Simulation summary

HSE06@PBE gives an atomically thin sheet of ordered InSe0.5S0.5 (remark: doubtful) an IP of 6.56 eV.
HSE06 gives an atomically thin sheet of CrSBr (chromium sulfide bromide) (+2.4% uniaxial strain in its plane, at right angles to a shortest lattice vector) an IP of 7.13 eV.
PBE predicts that an atomically thin sheet of PbO (lead(II) oxide) (+0.75% biaxial strain in its plane) has an IP of 4.47 eV.
rev-vdW-DF2 predicts that an atomically thin sheet of TlI (thallium iodide) (+6% biaxial strain in its plane) has an IP of 5.76 eV.